Computed values

Ti3NbGa2 (No. 123) by DFT (r2SCAN) → magnetization 0.090 T, spin polarization of the density of states at the Fermi level 3 %